Compound	Space group	Case	Functional	Remark	Calculated band gap [eV]	experiment
Mo2 S1 Se2 Te1	Pm	-	r2SCAN meta-GGA	-	0.94	-
Al1 As2 B4 Sb3	Imm2	-	HSE06 hybrid DFT	-	0.00	-
ZnLu2O4	Fd-3m	-	DD-RSH-CAM	-	5.90	-
N1 Sc2	I4₁/amd	-	HSE12s	-	0.00	-
Ag1 Cu1 In1 Sc1	F-43m	(001)-plane biaxial strain: -1%	HSE06 hybrid DFT	-	0.00	-
Ba2 Lu2 O5	P4/mmm	(001)-plane biaxial strain: +1.5%	DSH+SOC	-	4.69	-
Cr2 Mg1 O6 Sn1	R3	lattice fixed to that of MnCr₂SnO₆	HSE06 hybrid DFT	-	4.19	-
Be2 Mg1 Se5 Zn2	R3m	lattice fixed to that of MgBe₂Zn₂S₅	GW (G0W0@r2SCAN)	-	3.21	-
Si2 V3 W1	Fmm2	lattice fixed to that of Ta₃WSi₂	HSE06 hybrid DFT	-	0.00	-
Cd4 S1 Se2 Te1	Cm	-	DD-r2SCANH	-	1.65	-
Sb1 Zn2 Zr1	I-4m2	-	PBEsol+SOC	-	0.00	-
Cd1 Cl2 O2 Sn2	C2/m	-	BEEF-vdW	-	2.51	-
NaLi2Zr3Rh3Sn3	Imm2	at 6 GPa	HSE06 hybrid DFT	-	1.84	-
Ag1 Br2 Rb1	P4/nmm	lattice fixed to that of CsAgBr₂	DD-r2SCANH	-	4.41	-
Mn1 Sn2	P4/mmm	-	HSE06 hybrid DFT	not the ground state	0.00	-
NaGdSe2	R-3m	-2.4% biaxial strain in the (0001) plane, other dimensions held	r2SCAN meta-GGA	-	1.71	-
Ag1 C3 Cu2 N3 S3	Cm	-	HSE06 hybrid DFT	-	3.31	-
ordered Cs₀.₅Rb₀.₅Te	Pmc2₁	+2% biaxial strain in (001), no Poisson relaxation	DD-r2SCANH	-	2.46	-
ZnTiO3	Cmc21	-	AM05	-	2.41	ZnTiO3 (R-3): band gap = 3.1 eV
Se2 Sn1	Fdd2	-	AM05	-	1.29	Se2 Sn1 (P-3m1): band gap = 1.0 eV
Mg5 S2 Te4 Zn1	P3m1	(0001)-plane biaxial strain: +2.4%	HSE06 hybrid DFT	-	2.55	-
Bi1 Mg2 P3 Si2	C2	-	HSE06 hybrid DFT	-	1.42	-
Ni3N	P6322	+2.4% biaxial strain in the (10-10) plane	HSE06 hybrid DFT	-	0.00	-
MgLu2GeO6	R3	+1.2% biaxial strain in the (0001) plane	HSE06 hybrid DFT	-	5.83	-
Al1 Cl1 S1	P3m1	uniaxial strain ε = +0.5% along [1-100]	rVV10	-	3.52	-
B2 Cd1 O6 Si1	R-3	lattice fixed to that of CdB₂GeO₆	r2SCAN+rVV10	-	4.39	-
Al2 B1 La1 Pt2	P4/mmm	-	HSE06 hybrid DFT	-	0.00	-
SrMn2Bi2	I4/mmm	at 0.5 GPa	MS-PBEl	-	0.15	-
Ba1 Si2 Zn2	I4/mmm	-	HSE06 hybrid DFT	-	0.00	-
SnVAsO6	P312	-	HSE06 hybrid DFT	not the ground state; doubtful	1.12	-
Cs4Ca2Te3S	Cm	+3% shear strain between [001] and [010]	HSE06 hybrid DFT	-	3.00	-
Cd1 Ge1 Se4 Zn1	I-4	-	DD-r2SCANH	-	2.86	-